{"formula": "wurtzite AlN", "sg": "P63mc", "case": "Hf on Al's site next to a vacancy of Al, charge -1, spin 1/2, about C1 symmetry, nucleus: Al with 4 N at 1.87 to 1.89 Å, 1.87 Å from the atom with the most spin", "xc": "HSE06 hybrid DFT", "remark": "the isotropic part lacks core polarization", "aluminum-27 A-tensor principal value closest to zero [MHz]": -27.0, "principal ²⁷Al hyperfine coupling of second-largest magnitude [MHz]": -30.6, "largest-magnitude principal value of the ²⁷Al hyperfine tensor [MHz]": -31.3}